First-principles data

r2SCAN meta-GGA predicts that the neutral Vac_In defect (site 1 of 4) in tetragonal MgY2In9 (P4/mmm) (24-atom cell, from the pure elements) (remark: doubtful) has an E_form of 0.43 eV.
HSE06 hybrid DFT gives a neutral Ga-on-Sb antisite in GaBAsSb (Pmm2) (32-atom cell, from the pure elements) (remark: doubtful: it includes the strain energy of another functional's geometry) an E_form of -0.06 eV.
HSE06 hybrid DFT gives the neutral O_i defect in triclinic Ga7As5Sb2 (P1) (28-atom cell, from the pure elements) an E_form of -0.89 eV.
r2SCAN meta-GGA predicts that the neutral Vac_Zn defect (site 8 of 8) in trigonal Zn8SSe7 (P3m1) (48-atom cell, from the pure elements) has an E_form of 4.16 eV.
r2SCAN meta-GGA gives the neutral Ga_Al defect (site 1 of 2) in trigonal GaAl5P6 (P31m) (36-atom cell, from the pure elements) an E_form of 0.48 eV.
r2SCAN meta-GGA gives a neutral Si-on-Rh antisite in SrRh4Si3 (P4/mmm) (32-atom cell, from the pure elements) an E_form of 1.61 eV.
BLYP gives the neutral H_i defect in tetragonal NiCu6Zn (P4/mmm) (32-atom cell, from the pure elements) (remark: doubtful: it includes the strain energy of another functional's geometry) an E_form of 0.83 eV.
DFT (PBEsol) gives a neutral Si-on-Mn antisite in LaYMn4Si4 (P4/mmm) (30-atom cell, from the pure elements) an E_form of 0.41 eV.
r2SCAN-L gives the neutral O_i defect in orthorhombic Ca3Cu2O5 (Immm) (50-atom cell, from the pure elements) (remark: doubtful: it includes the strain energy of another functional's geometry) an E_form of 0.37 eV.
rVV10 predicts that the neutral In_i defect in triclinic In2Ga2Se5Te (P1) (30-atom cell, from the pure elements) has an E_form of 0.39 eV.
revTPSS predicts that the neutral Vac_Mg defect (site 2 of 3) in trigonal MgCdS2 (P3m1) (48-atom cell, from the pure elements) (remark: doubtful: it includes the strain energy of another functional's geometry) has an E_form of 5.98 eV.
vdW-DF predicts that the neutral Vac_F defect (site 2 of 2) in rhombohedral Rb3BiF6 (R3) (30-atom cell, from the pure elements) (remark: doubtful: it includes the strain energy of another functional's geometry) has an E_form of 4.97 eV.
r2SCAN meta-GGA predicts that the neutral Vac_Si defect in orthorhombic Cu2FeSiSe4 (Fmm2) (32-atom cell, from the pure elements) has an E_form of 2.31 eV.
r2SCAN+rVV10+SOC gives the neutral Vac_Sn defect in hexagonal Hf6MnSn2 (P-62m) (27-atom cell, from the pure elements) (remark: doubtful: it includes the strain energy of another functional's geometry) an E_form of 3.86 eV.
DFT (PBEsol) predicts that the neutral As_Ga defect (site 1 of 2) in monoclinic In4Ga2PAs5 (Pm) (24-atom cell, from the pure elements) has an E_form of 1.74 eV.
r2SCAN meta-GGA predicts that the neutral H_i defect in rhombohedral KNa2Ag3P2 (R-3m) (32-atom cell, from the pure elements) has an E_form of 1.03 eV.
PET-OMat-S (machine-learned potential) predicts that the neutral C_i defect in monoclinic Si2C (P2/m) (24-atom cell, Si-rich) has an E_form of 1.64 eV.
DFT (PBEsol) gives the neutral Vac_Sr defect in tetragonal Sr2AlNbO6 (I4/m) (40-atom cell, from the pure elements) an E_form of 8.64 eV.
HSE06 hybrid DFT predicts that the neutral Vac_Cu defect in rhombohedral Pt5Cu3 (R-3m) (32-atom cell, Cu-rich) (remark: doubtful: it includes the strain energy of another functional's geometry) has an E_form of 1.34 eV.
DFT (PBEsol) predicts that the neutral Vac_Mg defect (4-fold site) in triclinic Mg2SiGeO6 (P1) (30-atom cell, from the pure elements) has an E_form of 5.84 eV.
HSE06 hybrid DFT gives the neutral Vac_In defect in triclinic InGeBr3 (P-1) (30-atom cell, from the pure elements) (remark: doubtful: it includes the strain energy of another functional's geometry) an E_form of 0.84 eV.
DFT (PBEsol) predicts that the neutral He_i defect in trigonal CsLiZrF6 (P312) (27-atom cell, from the pure elements) has an E_form of 0.08 eV.
r2SCAN+SOC predicts that a neutral Si-on-Ge antisite (site 1 of 7) in Sn3Ge7Si6 (Cm) (48-atom cell, from the pure elements) (remark: doubtful: it includes the strain energy of another functional's geometry) has an E_form of 0.08 eV.
r2SCAN meta-GGA gives the neutral Vac_N defect (site 1 of 4) in trigonal TaNb7N4 (P3m1) (48-atom cell, from the pure elements) an E_form of 3.26 eV.